HfSbPS6 (P-1)
functional: r2SCAN+rVV10
net spin moment: 0.0 μ_B/atom

Ta$_{24}$Os$_5$Au$_3$ (P4/mmm, tetragonal)
functional: r2SCAN
net spin moment: 0.0 μ_B/atom

Co5SiP2 (P1)
functional: r2SCAN+rVV10
remark: the magnetic order is undecided
net spin moment: 0.1 μ_B/atom

Ag$_2$TaSbO$_6$ (Imma, orthorhombic)
functional: r2SCAN
net spin moment: 0.0 μ_B/atom

Fe$_2$CoCu (P4/mmm, tetragonal)
functional: r2SCAN
net spin moment: 1.9 μ_B/atom

La$_2$NbO$_5$ (P4mm, tetragonal)
functional: r2SCAN
net spin moment: 0.0 μ_B/atom

Ca$_4$AuSb$_3$ (C2/c, monoclinic)
functional: r2SCAN+rVV10
net spin moment: 0.0 μ_B/atom

MnGeO3 (R3c)
functional: r2SCAN
net spin moment: 0.0 μ_B/atom

KBa3Ir2NbO12 (R3m)
functional: r2SCAN
remark: the magnetic order is undecided
net spin moment: 0.0 μ_B/atom

NiMn4O8 (C2/m)
functional: r2SCAN+U
net spin moment: 0.9 μ_B/atom

Ti2SnO6 (P21/c)
functional: r2SCAN+rVV10
net spin moment: 0.0 μ_B/atom

Cr$_2$Nb$_{11}$O$_8$ (I4/mmm, tetragonal)
functional: r2SCAN
net spin moment: 0.0 μ_B/atom